Q: What does PET-OMAD-S (machine-learned potential) give for HfZr₂N₃ [I4/mmm] (remark: without LO-TO splitting)?
A: The highest optical phonon frequency at Γ is 520 cm^-1.

Task: estimate the PET-OMat-S (machine-learned potential) result for HfNb₂CN₂ [P3̄m1].
Answer: incompressibility 233 GPa

Q: What does LDA give for AlBN2 [R3m] (-3% biaxial strain in the (11-20) plane, other dimensions held)?
A: The calculated band gap Eg is 2.9 eV.

Task: estimate the PBEsol result for CdAs₂O₆ [P3̄1m] (at 3 GPa) (remark: without LO-TO splitting).
Answer: highest optical phonon frequency at Γ 734 cm^-1